First-principles data

crystal & symmetry & case & functional & remark & result \\
\hline
Co$_{9}$Fe & #38 & -3% uniaxial strain along [010] & PBE & - & density of states within about 0.2 eV of the Fermi level 0.941 states/eV per atom; spin polarisation near the Fermi level -64.74 %; largest spin moment on one atom 2.486 μB; energy relative to the unstrained cell 8.533 meV/atom; uniaxial stress, positive in tension -8.799 GPa \\
Cd$_{2}$Zr & #227 & - & PBE & - & density of states within about 0.2 eV of the Fermi level 1.382 states/eV per atom \\
CsCl-type ScRu & - & - & WC & - & density of states within about 0.2 eV of the Fermi level 0.887 states/eV per atom; mean Fermi velocity 5.352 10⁵ m/s \\
SnAuCu & #139 & - & PBE+D3(BJ) & - & density of states within about 0.2 eV of the Fermi level 0.309 states/eV per atom \\
indium monobismuthide (InBi) & #194 & - & PBE & doubtful & density of states within about 0.2 eV of the Fermi level 0.610 states/eV per atom \\
tetragonal tungsten silicide & - & - & PBE & - & density of states within about 0.2 eV of the Fermi level 0.090 states/eV per atom \\
Zn₂NdSi₂ & I4/mmm, #139 & - & PBEsol & - & density of states within about 0.2 eV of the Fermi level 1.471 states/eV per atom; spin polarisation near the Fermi level 69.38 %; largest spin moment on one atom 3.114 μB \\
Cu$_{2}$NI & #115 & - & r²SCAN+rVV10 & - & density of states within about 0.2 eV of the Fermi level 0.667 states/eV per atom; mean Fermi velocity 3.127 10⁵ m/s \\
TaTiCN & #123 & - & WC & - & density of states within about 0.2 eV of the Fermi level 0.371 states/eV per atom; mean Fermi velocity 7.501 10⁵ m/s \\
Co2Pt3PdNi2 & Pmm2 & - & PBE & - & density of states within about 0.2 eV of the Fermi level 1.396 states/eV per atom; spin polarisation near the Fermi level -66.79 %; largest spin moment on one atom 1.946 μB \\
Ti$_{2}$WHfSi$_{4}$ & #6 & +0.8% uniaxial strain along [100] & PBE & - & density of states within about 0.2 eV of the Fermi level 0.530 states/eV per atom \\
Au$_{5}$Sb & #155 & -0.8% biaxial strain in the (0001) plane & PBE+D3(BJ) & - & density of states within about 0.2 eV of the Fermi level 0.316 states/eV per atom \\